Simulation summary

Q: What does ωB97M-V without VV10//ωB97X-D3(BJ) give for gaseous SO(OH) (name: hydroxooxosulfur)?
A: The total dipole moment is 1.26 D.